Calculated properties

amorphous SiO2 with 4.1 OH per nm², bis(ethylcyclopentadienyl)ruthenium adsorbed on a full inhibitor layer of (dimethylamino)dimethyl(octyl)silane (bound by SiMe2(nOct)(NMe2) + H* → SiC10H23* + C2H7N; 2.8 per nm²), 1.45 nm² cell | r2SCAN+rVV10 (remark: not checked against measurements; one patch of a glass that a learned potential made; the slab has a lower form) | molecular ΔE_ads (negative for binding): -1.08 eV
a-HfO₂ with 6.7 F/nm², HfCl4 adsorbed on a full inhibitor layer of aniline (bound by aniline → aniline*; 3.3 per nm²), less one molecule per cell,, simulation cell cross-section 1.19 nm² | transition-state theory on r2SCAN+rVV10 (remark: not checked against measurements; it binds more strongly between the inhibitors; one patch of a glass that a learned potential made; the slab has a lower form; with estimated vibrations) | Arrhenius activation energy of molecular desorption at 250 °C: 1.31 eV | log10 of the prefactor of molecular desorption in s⁻¹ at 250 °C: 17.9 | log10 of the rate constant for non-dissociative desorption in s⁻¹ at 150 °C: 2.3 | log10 of the rate constant for non-dissociative desorption in s⁻¹ at 250 °C: 5.3 | log10 of the rate constant for non-dissociative desorption in s⁻¹ at 350 °C: 7.3
disordered RuO2 layer on Ru(0001), with 3.8 OH per nm² (a model of ruthenium's native oxide), reaction HfCp2Cl2 → Hf(C5H5)Cl2* + C5H5* (with further changes of bonds; HfCp2Cl2 = dichlorobis(cyclopentadienyl)hafnium), 1.57 nm² cell | RPBE//r2SCAN+rVV10 (remark: r2SCAN+rVV10 missed its lab check on barriers; a lower path may exist; its electronic state is in doubt; one patch of a glass that a learned potential made; other bonds change too) | ΔE‡ relative to the separated reactants: 1.78 eV
bare W(110), reaction Mo(PhEt)2 → C16H19Mo* + H* (by C-H scission; Mo(PhEt)2 = bis(ethylbenzene)molybdenum) at a full inhibitor layer of butanethiol (bound by BuSH → C4H9S* + ½ H2; 6.1 per nm²), 1.48 nm² cell, gas at 10 Pa | transition-state theory on optB88-vdW//r2SCAN+rVV10 (remark: not checked against measurements; a structure isn't fully relaxed; from a constrained structure, not a true saddle; the inhibitors move aside, over an unknown barrier; with estimated vibrations) | Arrhenius activation energy for reaction from the adsorbed state (250 °C): 6.34 eV | base-10 logarithm of the unimolecular rate constant from the adsorbed state in s⁻¹ at 250 °C: -49.5 | log10 γ (γ = reaction probability per collision) at 250 °C: -61.6
β-Si3N4(0001) with 6.0 Cl and 6.0 NH per nm², reaction Cl* + RuO4 → RuO4Cl* (bound by one of its O in the place of that Cl), 1.50 nm² cell, gas at 10 Pa | transition-state theory on r2SCAN+rVV10 (remark: this method missed its lab check on sticking probabilities; a lower path may exist) | Arrhenius activation energy for reaction from the adsorbed state (250 °C): 1.76 eV | log10 of the prefactor of the reaction from the adsorbed state in s⁻¹ at 250 °C: 11.4 | base-10 logarithm of the unimolecular rate constant from the adsorbed state in s⁻¹ at 250 °C: -5.5 | log10 of the reverse rate constant in s⁻¹ at 250 °C: -0.9 | log10 of the one-way (forward) rate per site in s⁻¹ at 250 °C, with no reverse reaction: -14.6
bare Mo(110), reaction Ru(EtCp)(dmpd) → Ru(EtCp)* + dmpd* (Ru(EtCp)(dmpd) = (2,4-dimethylpentadienyl)(ethylcyclopentadienyl)ruthenium), 1.12 nm² cell, gas at 10 Pa | transition-state theory on rev-vdW-DF2//r2SCAN+rVV10 (remark: this method missed its lab check on sticking probabilities; a higher saddle may lie on the way; crowded by its periodic images; the adsorbed molecule has a nearly broken bond; with estimated vibrations) | log10 of net reaction events per site per second at 150 °C, disregarding competing reactions: 3.3 | log10 of net reaction events per site per second at 250 °C, disregarding competing reactions: 4.1 | log10 of net reaction events per site per second at 350 °C, disregarding competing reactions: 4.1 | log10 of net reaction events per site per second at 450 °C, disregarding competing reactions: 4.1
clean Ru(0001), reaction [C6H5N]H* + Rh(acac)3 → [C6H5N]Rh(acac)2* + Hacac (Rh(acac)3 = tris(acetylacetonato)rhodium) at a full inhibitor layer of aniline (bound by aniline → C6H6N* + ½ H2; 1.9 per nm²), simulation cell cross-section 1.57 nm² | rev-vdW-DF2//r2SCAN+rVV10 (remark: not checked against measurements; the top may be a constrained point on the way into the layer) | ΔE‡ relative to the separated reactants: 0.66 eV | reaction barrier from the adsorbed state: 1.49 eV
amorphous MoO3 with 4.1 OH per nm² (a model of molybdenum's native oxide), reaction [C4H12NSi]* + Ru(tmm)(CO)3 → [C4H12NSi]Ru(tmm)(CO)2* + CO (Ru(tmm)(CO)3 = tricarbonyl(trimethylenemethane)ruthenium) at a full inhibitor layer of bis(dimethylamino)dimethylsilane (bound by SiMe2(NMe2)2 + H* → SiC4H12N* + C2H7N; 2.0 per nm²), less one molecule per cell,, 1.46 nm² cell | HSE06-D3(BJ)//r2SCAN+rVV10 (remark: not checked against measurements; one patch of a glass that a learned potential made) | reaction energy from the separated reactants to the adsorbed products: 0.54 eV | reaction energy including product desorption, relative to the separated reactants: 0.75 eV
Si₀.₅Ge₀.₅(100) with OH on each dimer's Si and H on its Ge, on alternate sides of the row, tetrakis(dimethylamido)hafnium adsorbed on a full inhibitor layer of (dimethylamino)trimethylsilane (bound by SiMe3(NMe2) + H* → SiC3H9* + C2H7N; 3.3 per nm²), less one molecule per cell,, simulation cell cross-section 1.22 nm² | transition-state theory on HSE06-D3(BJ)//r2SCAN+rVV10 (remark: not checked against measurements; one random arrangement of the alloy; with estimated vibrations) | Arrhenius activation energy of molecular desorption at 250 °C: 0.74 eV | log10 of the rate constant for non-dissociative desorption in s⁻¹ at 150 °C: 10.3 | log10 of the rate constant for non-dissociative desorption in s⁻¹ at 250 °C: 12.0 | log10 of the rate constant for non-dissociative desorption in s⁻¹ at 350 °C: 13.1
clean Cu(111), reaction [C5H4N]* + Ru(tmm)(CO)3 → [C5H4N]Ru(tmm)(CO)2* + CO (Ru(tmm)(CO)3 = tricarbonyl(trimethylenemethane)ruthenium) at a full inhibitor layer of pyridine (bound by pyridine → C5H4N* + ½ H2; 4.7 per nm²), supercell area 1.48 nm², p_gas = 10 Pa | transition-state theory on r2SCAN+rVV10 (remark: not checked against measurements; from a constrained structure, not a true saddle; with estimated vibrations) | log10 of the prefactor of the reaction from the adsorbed state in s⁻¹ at 250 °C: 12.6 | base-10 logarithm of the unimolecular rate constant from the adsorbed state in s⁻¹ at 250 °C: -21.0 | log10 γ (γ = reaction probability per collision) at 250 °C: -34.8
amorphous Al2O3 with 7.2 OH per nm², reaction O-H* + Si3H8 → O-SiH(SiH3)2* + H2, 1.11 nm² cell, gas at 10 Pa | transition-state theory on r2SCAN+rVV10 (remark: this method missed its lab check on sticking probabilities; a higher saddle may lie on the way; an unconfirmed saddle; an upper limit; from a constrained structure, not a true saddle; includes a surface proton's move; one patch of a glass that a learned potential made; other bonds change too; the slab has a lower form) | log10 of net reaction events per site per second at 150 °C, disregarding competing reactions: -5.2 | log10 of net reaction events per site per second at 250 °C, disregarding competing reactions: -4.6 | log10 of net reaction events per site per second at 350 °C, disregarding competing reactions: -4.1 | log10 of net reaction events per site per second at 450 °C, disregarding competing reactions: -3.7
Si(110), with one H on each top Si atom, reaction Si-H* + HfCp(NMe2)3 → Si-Hf(C5H5)(NMe2)2* + HNMe2 (HfCp(NMe2)3 = (cyclopentadienyl)tris(dimethylamido)hafnium), 1.25 nm² cell | r2SCAN+rVV10 (remark: this method missed its lab check on barriers; a higher saddle may lie on the way) | reaction barrier from the adsorbed state: 0.66 eV | ΔE‡ relative to the separated reactants: 0.05 eV